Pt1 Sr1 Zn1 in P6<sub>3</sub>/mmc, Ga<sub>Zn</sub>, 1-in-8 replacement by vdW-DF2 (remark: doubtful) -> density of states within about 0.4 eV of the Fermi level 0.369 states/eV per atom
ordered Ga<sub>0.5</sub>Al<sub>0.5</sub>Bi in R3m, neutral H<sub>i</sub>, calculated in a cell of 28 atoms by DFT-r2SCAN -> density of states within about 0.4 eV of the Fermi level 0.115 states/eV per atom
Ba3 Ga2 Ge2 in Immm, Zn<sub>Ga</sub>, 1-in-10 replacement by DFT-r2SCAN -> density of states within about 0.4 eV of the Fermi level 0.387 states/eV per atom
Cr2GaC MAX phase in P63/mmc, W substituting for Cr, 1 in 16 by DFT (LDA) -> density of states within about 0.4 eV of the Fermi level 0.894 states/eV per atom
Sc3Se2 in Pnma by r2SCAN+SOC -> density of states within about 0.4 eV of the Fermi level 0.577 states/eV per atom
Sr2SnBiO6 in Fm-3m by DFT-r2SCAN -> density of states within about 0.4 eV of the Fermi level 0.105 states/eV per atom
La6In2GaGe in F222 by DFT-r2SCAN -> density of states within about 0.4 eV of the Fermi level 0.768 states/eV per atom
RuZn4 in I4/m, Cd substituting for Zn, 1 in 20 by optB86b-vdW -> density of states within about 0.4 eV of the Fermi level 0.394 states/eV per atom
La2YO3 in P-3m1 by DFT-r2SCAN -> density of states within about 0.4 eV of the Fermi level 0.408 states/eV per atom
Al4 Co3 Cu1 in P2/m by WC -> density of states within about 0.4 eV of the Fermi level 0.556 states/eV per atom
ordered Ta<sub>1.5</sub>Nb<sub>0.5</sub>CN in P-6m2 by DFT-r2SCAN -> density of states within about 0.4 eV of the Fermi level 0.492 states/eV per atom
Ni3N in P6322, S substituting for N, 16.7% S by DFT-HSE06 -> density of states within about 0.4 eV of the Fermi level 0.323 states/eV per atom
ordered Hf<sub>0.5</sub>Zr<sub>0.5</sub>TaSe<sub>4</sub> in Cm by DFT-HSE06 -> density of states within about 0.4 eV of the Fermi level 0.319 states/eV per atom
B3 Ir2 in P6<sub>3</sub>/mmc by optB88-vdW -> density of states within about 0.4 eV of the Fermi level 0.238 states/eV per atom
Eu1 O2 Rb1 in R-3m by DFT-r2SCAN -> density of states within about 0.4 eV of the Fermi level 0.300 states/eV per atom, spin polarisation near the Fermi level 100 %, largest spin moment on one atom 5.922 μB
Nb6WC2N5 in P1, neutral N-on-C antisite (next to 6 Nb), 28-atom cell by BEEF-vdW -> density of states within about 0.4 eV of the Fermi level 0.253 states/eV per atom
C2 Mo3 N2 Nb1 in P-6m2, neutral Nb<sub>Mo</sub> (next to 3 C and 3 N), calculated in a cell of 32 atoms by r2SCAN+D3(BJ) -> density of states within about 0.4 eV of the Fermi level 0.251 states/eV per atom
Ca2 Ga1 Pt7 Si3 in I-4m2, neutral V<sub>Pt</sub> (site 2 of 4), calculated in a cell of 26 atoms by SCAN+rVV10 -> density of states within about 0.4 eV of the Fermi level 0.269 states/eV per atom
Ba2 In1 Mg6 in C2/m, La<sub>Ba</sub>, 1-in-8 replacement by DFT-PBEsol -> density of states within about 0.4 eV of the Fermi level 0.661 states/eV per atom
hexagonal gallium telluride in P6<sub>3</sub>/mmc, P<sub>Ga</sub>, 6.25% P substitution by rVV10 -> density of states within about 0.4 eV of the Fermi level 0.046 states/eV per atom
In3 Se2 in C2/m by DFT-PBEsol -> density of states within about 0.4 eV of the Fermi level 0.304 states/eV per atom
WSnS3Se in Pmm2 by DFT (LDA) -> density of states within about 0.4 eV of the Fermi level 0.387 states/eV per atom
Mg1 Ni2 O4 in C2/m, neutral F<sub>i</sub>, calculated in a cell of 28 atoms by DFT-r2SCAN -> density of states within about 0.4 eV of the Fermi level 0.160 states/eV per atom, spin polarisation near the Fermi level 98.88 %, net spin moment of the cell 7 μB, largest spin moment on one atom 0.901 μB
In3 S1 in R-3m by r2SCAN+rVV10 -> density of states within about 0.4 eV of the Fermi level 0.341 states/eV per atom
TaRh7 in Fm-3m, neutral Ta-on-Rh antisite (next to 12 Rh), 32-atom cell by r2SCAN+D3(BJ)-ATM -> density of states within about 0.4 eV of the Fermi level 0.965 states/eV per atom
Ca2 Rh3 Zn1 in R-3m, neutral V<sub>Rh</sub>, calculated in a cell of 24 atoms by HLE17 -> density of states within about 0.4 eV of the Fermi level 0.559 states/eV per atom
Mg2 Y1 in I4<sub>1</sub>/amd, Lu<sub>Y</sub>, 1-in-8 replacement by DFT-PBEsol -> density of states within about 0.4 eV of the Fermi level 0.971 states/eV per atom
V2P in Pnma by DFT-r2SCAN -> density of states within about 0.4 eV of the Fermi level 0.748 states/eV per atom
Bi2 Ge3 S6 in Cm by r2SCAN+rVV10 -> density of states within about 0.4 eV of the Fermi level 0.171 states/eV per atom
rock-salt YP in Fm-3m, Te substituting for P, 1 in 16 by DFT-r2SCAN -> density of states within about 0.4 eV of the Fermi level 0.112 states/eV per atom
Co1 Ga1 Zr4 in P4/mcc by HSE03 -> density of states within about 0.4 eV of the Fermi level 1.063 states/eV per atom
Co3 Fe3 Ni9 Pd1 in Pm, neutral Fe<sub>Ni</sub> (site 6 of 9), calculated in a cell of 32 atoms by DFT-HSE06 -> density of states within about 0.4 eV of the Fermi level 0.285 states/eV per atom, spin polarisation near the Fermi level -31.56 %, net spin moment of the cell 47.4 μB, largest spin moment on one atom 3.398 μB